Compound & Space group & Case & Method & Lowest optical-branch frequency at the BZ center (negative for an imaginary mode) [1/cm] \\
\hline
tetragonal RbVSe2 & I-4m2 & - & DFT (r2SCAN) & 70.27 \\
trigonal Ga2AlP3 & P3m1 & - & MACE-MPA-0 (machine-learned potential) & 50.48 \\
trigonal CV2 & P-3m1 & +1.2% uniaxial strain parallel to [11-20] & PET-MAD-S 1.6 (machine-learned potential) & 219.2 \\
tetragonal Pb2Fe2OS2F2 & I4/mmm & - & DFT (r2SCAN) & 40.89 \\